{"formula": "RuCoCu2Al6", "sg": "P3m1", "case": "neutral H interstitial, 30-atom cell", "xc": "HSE06", "density of states within about 0.4 eV of the Fermi level [states/eV per atom]": 0.245}
{"formula": "tetragonal Au4Pd2Ca", "sg": "I4/mmm", "case": "Zn_Pd, 1-in-8 replacement", "xc": "r²SCAN", "density of states within about 0.4 eV of the Fermi level [states/eV per atom]": 0.288}